## F₆FeNi (#148), at 4 GPa
PBEsol results
density of states within about 0.2 eV of the Fermi level: 0.269 states/eV per atom
spin polarisation near the Fermi level: 66.37 %
largest spin moment on one atom: 3.488 μB

## CdGa₃ (#65)
WC+SOC results
remark: doubtful
mean Fermi velocity: 11.55 10⁵ m/s

## Br₆CrMgRb (#149)
r2SCAN results
remark: doubtful: two programs disagree under PBEsol
mean electron effective mass: 7.61 electron masses

## FeMnZn₄ (#71)
MACE-MPA-0 (machine-learned potential) results
shear modulus (Hill average): 44.24 GPa
Young's modulus (Hill average): 114.6 GPa
Poisson's ratio (Hill average): 0.296
longitudinal speed of sound in a polycrystal: 4.527 km/s
transverse speed of sound in a polycrystal: 2.438 km/s
elastic Debye temperature: 337.4 K

## tellurium (#148), at 1.5 GPa
LC-ωPBE results
theoretical band gap: 4.9 eV
experiment: Te (P3121) at ambient pressure: band gap 0.34 eV (direct)

## C10H6Se2 (P-1), at 1.5 GPa
HSE06+D3 results
theoretical band gap: 2.9 eV

## PbS₇SeZn₇ (#156)
PBEsol+D3(BJ) results
formation energy: -0.8 eV per atom

## TiNbMo2O6 (R3), on the lattice of TiVMo2O6
LDA results
density of states within about 0.2 eV of the Fermi level: 0.740 states/eV per atom
spin polarisation near the Fermi level: -4.05 %
largest spin moment on one atom: 0.176 μB

## Pd₅Sn (#59)
PET-OMAD-S (machine-learned potential) results
formation energy: -0.4 eV per atom

## Al₅BN₅Sb (#156)
PET-MAD-S 1.6 (machine-learned potential) results
remark: doubtful: it includes the strain energy of another functional's geometry
formation energy: -1.0 eV per atom

## Co₂GeMoSi₂Ti₃ (#44)
MACE-MPA-0 (machine-learned potential) results
formation energy: -0.7 eV per atom

## C₃Cr₅Ga₂ (#166)
MACE-MPA-0 (machine-learned potential) results
elastic constant C44: 73.23 GPa
Poisson's ratio (Hill average): 0.297
longitudinal speed of sound in a polycrystal: 6.617 km/s
transverse speed of sound in a polycrystal: 3.556 km/s
elastic Debye temperature: 537.7 K

## MAX-phase niobium gallium carbide, +1.6% uniaxial strain along [11-20]
PBEsol results
density of states within about 0.2 eV of the Fermi level: 0.435 states/eV per atom
energy relative to the unstrained cell: 2.952 meV/atom
uniaxial stress, positive in tension: 4.109 GPa

## Ga₄La₂ScY (#123)
PBEsol results
volume: 23 Å³ per atom

## IGZO (#160), +4.5% shear strain between [11-20] and [1-100]
PBEsol results
remark: doubtful
hole mass (harmonic mean over directions): 1.025 m_e

## Be₂GeSb₄Sn (#82)
PBEsol results
remark: doubtful: the gap is so narrow that the bands may be crossed or inverted
theoretical smallest direct gap: 0.294 eV